Simulation summary

Crystal, Space group, System, Method, Remark, Electron affinity (EA) [eV], observed
(112̄0) hexagonal lanthanum oxysulfide surface, -, 10.2-Å-thick slab, DFT (r2SCAN), -, 1.5, -
Se1 Te1 Ti1, R3m, "2D sheet, 1-layer", DFT (LDA), doubtful, 5.5, -
indium monosulfide, -, 2D sheet, RPBE, -, 4.3, -
In2AsSb, P3m1, "(11-20) surface, 8.9 Å film", hybrid DFT (HSE06), -, 3.7, -
Pb4 S1 Se2 Te1, Cm, "2D sheet, 1-layer", WC, doubtful, 3.4, -
(001) monoclinic aluminium niobate surface, -, 12.3-Å-thick slab, DFT (PBEsol), -, 3.6, -
(110) diamond-cubic germanium surface, -, H-terminated 10.0 Å slab, DFT (PBEsol), -, 3.7, -
(001) aluminum nitride surface, Fm3̄m, 10.1-Å-thick slab, PBE+D4, -, 1.3, AlN (P63mc): electron affinity = 1.9 eV